Simulation summary

Compound	Method	Bulk modulus [GPa]
C15b Ni4MgNd	r2SCAN	126